{"formula": "Ag₃SbO₄", "sg": "P4₁22", "xc": "GW (G₀W₀@r2SCAN)", "computed band gap [eV]": 1.0}
{"formula": "Sc₅Se₄S", "sg": "I4/m", "case": "(110) facet, 12.0 Å thin film", "xc": "HSE06", "computed band gap [eV]": 0.0}